Simulation summary

formula, case, functional, remark, result
an isolated pair of neutral V and Lu atoms, "lowest electronic state found, relative to the separate atoms", scalar-relativistic ωB97M-V, not checked against measurements, energy relative to the separated atoms at R = 0.3 Å 9124.5 eV; energy relative to the separated atoms at R = 0.35 Å 6067.0 eV; energy relative to the separated atoms at R = 0.4 Å 4123.2 eV; energy relative to the separated atoms at R = 0.45 Å 2856.5 eV; energy relative to the separated atoms at R = 0.5 Å 2030.7 eV; energy relative to the separated atoms at R = 0.6 Å 1096.6 eV
single gas-phase pair of neutral Ar and Sr atoms, "lowest-energy electronic solution found, vs. two non-interacting atoms", scalar-relativistic CCSD(T), not checked against measurements, energy relative to the separated atoms at R = 0.9 Å 210.6 eV; energy relative to the separated atoms at R = 1 Å 142.7 eV; energy relative to the separated atoms at R = 1.2 Å 70.58 eV; energy relative to the separated atoms at R = 1.3 Å 50.39 eV; energy relative to the separated atoms at R = 1.4 Å 36.20 eV; energy relative to the separated atoms at R = 1.5 Å 26.18 eV
single gas-phase pair of neutral Cr and Nb atoms, "lowest-energy electronic solution found, vs. two non-interacting atoms", scalar-relativistic LDA, not checked against measurements, energy relative to the separated atoms at R = 2 Å -4.113 eV
an isolated pair of neutral Mo and Hf atoms, "lowest electronic state found, relative to the separate atoms", scalar-relativistic ωB97M-V, not checked against measurements, energy relative to the separated atoms at R = 0.35 Å 10129.5 eV; energy relative to the separated atoms at R = 0.4 Å 6936.9 eV; energy relative to the separated atoms at R = 0.45 Å 4860.4 eV; energy relative to the separated atoms at R = 0.5 Å 3417.6 eV; energy relative to the separated atoms at R = 0.6 Å 1787.1 eV; energy relative to the separated atoms at R = 0.7 Å 1011.0 eV
single gas-phase pair of neutral Mg and Hf atoms, "lowest-energy electronic solution found, vs. two non-interacting atoms", scalar-relativistic MP2, "not checked against measurements; lacks spin-orbit coupling, which matters here", energy relative to the separated atoms at R = 1.5 Å 15.65 eV; energy relative to the separated atoms at R = 1.6 Å 11.22 eV; energy relative to the separated atoms at R = 1.8 Å 6.247 eV; energy relative to the separated atoms at R = 2 Å 3.643 eV; energy relative to the separated atoms at R = 2.2 Å 2.007 eV; energy relative to the separated atoms at R = 2.8 Å 0.058 eV
an isolated pair of neutral K and Mo atoms, "lowest electronic state found, relative to the separate atoms", scalar-relativistic PBE0, not checked against measurements, energy relative to the separated atoms at R = 1.2 Å 54.84 eV; energy relative to the separated atoms at R = 1.3 Å 37.19 eV; energy relative to the separated atoms at R = 1.4 Å 25.46 eV; energy relative to the separated atoms at R = 1.5 Å 17.31 eV; energy relative to the separated atoms at R = 1.6 Å 11.85 eV; energy relative to the separated atoms at R = 1.8 Å 5.924 eV
an isolated pair of neutral K and Au atoms, "lowest electronic state found, relative to the separate atoms", scalar-relativistic MP2, not checked against measurements, energy relative to the separated atoms at R = 1.6 Å 11.25 eV; energy relative to the separated atoms at R = 1.8 Å 4.002 eV; energy relative to the separated atoms at R = 2 Å 0.504 eV; energy relative to the separated atoms at R = 2.2 Å -1.302 eV; energy relative to the separated atoms at R = 2.4 Å -2.227 eV
single gas-phase pair of neutral Na and Sr atoms, "lowest-energy electronic solution found, vs. two non-interacting atoms", scalar-relativistic MP2, not checked against measurements, energy relative to the separated atoms at R = 0.7 Å 300.5 eV; energy relative to the separated atoms at R = 0.8 Å 186.2 eV; energy relative to the separated atoms at R = 0.9 Å 122.3 eV; energy relative to the separated atoms at R = 1 Å 84.38 eV; energy relative to the separated atoms at R = 1.1 Å 59.89 eV; energy relative to the separated atoms at R = 1.2 Å 42.76 eV
an isolated pair of neutral Cl atoms, "lowest electronic state found, relative to the separate atoms", scalar-relativistic PBE0, not checked against measurements, energy relative to the separated atoms at R = 0.45 Å 938.7 eV; energy relative to the separated atoms at R = 0.5 Å 703.6 eV; energy relative to the separated atoms at R = 0.6 Å 426.7 eV; energy relative to the separated atoms at R = 0.7 Å 278.9 eV; energy relative to the separated atoms at R = 0.8 Å 187.9 eV; energy relative to the separated atoms at R = 0.9 Å 123.0 eV
an isolated pair of neutral C and Mg atoms, "lowest electronic state found, relative to the separate atoms", scalar-relativistic MP2, not checked against measurements, energy relative to the separated atoms at R = 0.07 Å 9408.9 eV; energy relative to the separated atoms at R = 0.1 Å 5602.4 eV; energy relative to the separated atoms at R = 0.125 Å 3932.7 eV; energy relative to the separated atoms at R = 0.15 Å 2895.9 eV; energy relative to the separated atoms at R = 0.2 Å 1750.1 eV; energy relative to the separated atoms at R = 0.25 Å 1166.3 eV
an isolated pair of neutral Ne and Ir atoms, "lowest electronic state found, relative to the separate atoms", scalar-relativistic PBE0, not checked against measurements, energy relative to the separated atoms at R = 0.25 Å 7366.8 eV; energy relative to the separated atoms at R = 0.3 Å 4712.1 eV; energy relative to the separated atoms at R = 0.35 Å 3145.2 eV; energy relative to the separated atoms at R = 0.4 Å 2186.6 eV; energy relative to the separated atoms at R = 0.45 Å 1564.7 eV; energy relative to the separated atoms at R = 0.5 Å 1137.4 eV
single gas-phase pair of neutral Ne and Br atoms, "lowest-energy electronic solution found, vs. two non-interacting atoms", scalar-relativistic CCSD(T), not checked against measurements, energy relative to the separated atoms at R = 1 Å 56.27 eV; energy relative to the separated atoms at R = 1.1 Å 36.49 eV; energy relative to the separated atoms at R = 1.2 Å 24.60 eV; energy relative to the separated atoms at R = 1.3 Å 17.12 eV; energy relative to the separated atoms at R = 1.4 Å 12.11 eV; energy relative to the separated atoms at R = 1.5 Å 8.590 eV